crystal & space group & case & functional & work function φ [eV] \\
\hline
LiSc$_{4}$Se$_{5}$S & C2/m & (101) facet & r²SCAN & 3.84 \\
TaNb & Cmmm & (113) facet & r²SCAN & 3.87 \\